Simulation summary

* Cl-covered ZrN(100) at a coverage of 1.2 Cl atoms/nm², starting from the clean surface, 0.84 nm² cell: r2SCAN+rVV10 (remark: from a provisional projection) initial-state average ICOHP of the back bonds to N left unbroken, for surface Zr that gains 1 added Cl neighbors -3.68 eV, final-state average ICOHP of the unbroken back bonds to N of surface Zr atoms having 1 added Cl neighbors -3.34 eV
* Br-substituted β-Si₃N₄(0001) (rearranged, initially clean, 2.0 N replaced per nm², 3 Br per replaced N), 1.50 nm² cell: r2SCAN+rVV10 (remark: a rebuilt layer, which a real surface needn't reach; from a provisional projection) initial-state average ICOHP of the back bonds to N left unbroken, for surface Si that gains 1 added Br neighbors -7.50 eV, final-state average ICOHP of the unbroken back bonds to N of surface Si atoms having 1 added Br neighbors -7.93 eV
* S-covered TiN(100) at a coverage of 2.8 S atoms/nm², starting from the clean surface, 0.71 nm² cell: r2SCAN+rVV10 (remark: a rebuilt layer, which a real surface needn't reach; from a provisional projection) initial-state average ICOHP of the back bonds to N left unbroken, for surface Ti that gains 1 added S neighbors -3.39 eV, final-state average ICOHP of the unbroken back bonds to N of surface Ti atoms having 1 added S neighbors -2.84 eV